First-principles data

Compound, Symmetry, Case, Method, Remark, Result
SrMg2InGe, I4mm, "neutral magnesium-on-indium antisite, 25-atom supercell", r2SCAN meta-GGA, -, D(E) averaged from about 0.4 eV below to about 0.4 eV above E_F 0.247 states/eV per atom
Rh7Co, Fm-3m, "cobalt-site nickel, 1 in every 4 substituted", HSE06 hybrid DFT, not the ground state; doubtful: the cell isn't fully relaxed, D(E) averaged from about 0.4 eV below to about 0.4 eV above E_F 0.734 states/eV per atom; electron spin polarization in an energy window around E_F -4.43 %; net spin magnetisation per cell 13.42 μB; maximum spin magnetic moment on a single atom 2.502 μB
IrAgCu2Al4, P3m1, -, HISS, -, D(E) averaged from about 0.4 eV below to about 0.4 eV above E_F 0.181 states/eV per atom
Sc5Se4, I4/m, "neutral missing selenium atom, 27-atom supercell", HSE06 hybrid DFT, -, D(E) averaged from about 0.4 eV below to about 0.4 eV above E_F 0.688 states/eV per atom
Sn2Si5, P1, "silicon-site phosphorus (site 7 of 10), 1 in every 20 substituted", HSEsol+SOC, -, D(E) averaged from about 0.4 eV below to about 0.4 eV above E_F 0.161 states/eV per atom
NbCoGe, Pnma, -, DFT-LDA, -, D(E) averaged from about 0.4 eV below to about 0.4 eV above E_F 0.628 states/eV per atom
PtPd5GeSi2, Amm2, "palladium-site cadmium (site 3 of 3), 1 in every 20 substituted", HSE06 hybrid DFT, -, D(E) averaged from about 0.4 eV below to about 0.4 eV above E_F 0.146 states/eV per atom
Nb6MoMn, Cmmm, -, BEEF-vdW, -, D(E) averaged from about 0.4 eV below to about 0.4 eV above E_F 0.929 states/eV per atom
Nb4AlSnC2, P-6m2, "carbon-site silicon, 1 in every 8 substituted", r2SCAN meta-GGA, -, D(E) averaged from about 0.4 eV below to about 0.4 eV above E_F 0.465 states/eV per atom
Pt2Al3, P-3m1, "platinum-site titanium, 1 in every 18 substituted", r2SCAN meta-GGA, -, D(E) averaged from about 0.4 eV below to about 0.4 eV above E_F 0.268 states/eV per atom
La3InGe, Fmmm, "indium-site zinc, 1 in every 6 substituted", r2SCAN meta-GGA, -, D(E) averaged from about 0.4 eV below to about 0.4 eV above E_F 0.783 states/eV per atom
Hf5Se4, I4/m, -, DFT-LDA, -, D(E) averaged from about 0.4 eV below to about 0.4 eV above E_F 0.516 states/eV per atom
Pd3Au2In2, R-3m, -, DFT (PBEsol), -, D(E) averaged from about 0.4 eV below to about 0.4 eV above E_F 0.342 states/eV per atom
V7Co, Im-3m, "Ti substituting for V (next to 8 V), 1 in 28", r2SCAN meta-GGA, -, D(E) averaged from about 0.4 eV below to about 0.4 eV above E_F 1.277 states/eV per atom
Zr3NiO, Cmcm, -, N12, -, D(E) averaged from about 0.4 eV below to about 0.4 eV above E_F 0.684 states/eV per atom
CaLa2CSn, Cmmm, -, DFT (PBEsol), -, D(E) averaged from about 0.4 eV below to about 0.4 eV above E_F 0.352 states/eV per atom